Crystal & Case & Functional & Remark & Result \\
\hline
La2Ni3 on 6H-SiC(0001) & - & DFT-r2SCAN & - & energy per unit interface area 0.96 J/m^2 \\
hexagonal NbAu2 (11-20) covered by pyrite CuS2 (100) & - & r²SCAN+rVV10 & - & W_sep 2.17 J/m^2; minimum interfacial distance 2.35 Å; contact potential difference 0.16 eV \\
Ia-3 Y2O3(110) on Pm-3m CsPbBr3(110) & - & r²SCAN+rVV10 with HSE06 band edges & - & valence band offset (film relative to the substrate) -2.51 eV \\
orthorhombic PbO (100) on top of tetragonal Sr3SiO5 (110) & - & r²SCAN+rVV10 with HSE06 band edges & - & valence band offset (film relative to the substrate) -0.12 eV; conduction band offset (film relative to the substrate) -2.83 eV \\
a-Al2Mg2O5–Ga2AsP interface & - & DFT-r2SCAN & a learned potential made the glass; this method failed its lab check & density of the dielectric 2.834 g/cm3; high-frequency dielectric constant of the insulator 2.681 \\
BaxSr1−xTiO3 (x = 0.5)/YGaO3 heterojunction, (001) orientation, at the in-plane lattice constant of SrTiO3 & - & a dielectric-dependent hybrid + spin-orbit coupling & - & valence band offset (first layer relative to the second layer) 0.467 eV; calculated band gap of the first layer 3.300 eV; calculated band gap of the second layer 5.972 eV \\
PtIn2 in contact with α-Ga2O3 (0001) & - & r²SCAN with HSE06 band edges & this method failed its lab check & n-SBH 0.75 eV; p-SBH 3.87 eV \\
Zn3Cd on an a-HfO2 substrate & - & DFT-r2SCAN & a learned potential made the glass & Φm of the separated electrode 3.996 eV; unrelaxed work of separation 0.745 J/m^2 \\
Pb (111)–rhombohedral oxyfluoride-type YOF (0001) interface & - & r²SCAN+rVV10 & this method failed a lab check: a work of adhesion's change between two substrates & W_sep 0.32 J/m^2; effective work of adhesion min(W_sep, 2γ_metal) 0.32 J/m^2; equilibrium contact angle 108 ° \\
Te substituting for Si at the TiSi(101)/Si(001) interface & 1.69×10¹⁴ per cm² & DFT-HSE06 & a nearly equal site gives another shift; a lone dopant may differ; an idealized interface; the same calculation in r2SCAN failed its lab check & energy difference ΔE for Si-site substitution in bulk-like Si, measured from the main interface site 1.41 eV; energy for Si-site substitution in the third atomic layer of Si with respect to the main interfacial site 0.74 eV; E_rel (substitutional, Si atomic layer 2, main interface site = 0) 0.19 eV; E(Si site, 1st atomic layer of TiSi) − E(main interface site) 0.00 eV; E(Si site, bulk TiSi) − E(main interface site) 1.61 eV \\
orthorhombic SiSe2 (010) covered by cubic CaSe (100) & - & r²SCAN+rVV10 & - & W_sep 0.36 J/m^2; minimum interfacial distance 3.13 Å; interfacial dipole energy 0.31 eV \\
Sn on diamond(111) & - & DFT-r2SCAN & - & energy per unit interface area 3.53 J/m^2 \\